Computed values

[r2SCAN meta-GGA] Sc4MgCu2Ag (R-3m): bare plasma frequency ω_pl = 3.81 eV, root mean square (RMS) electron velocity on the Fermi surface = 3.65 ×10⁵ m/s, product of electrical resistivity ρ and carrier mean free path λ = 13.0 ×10⁻¹⁶ Ω m², smallest principal plasma frequency = 3.53 eV, ω_p,max = 3.95 eV, ρλ product along the best axis = 12.3 ×10⁻¹⁶ Ω m²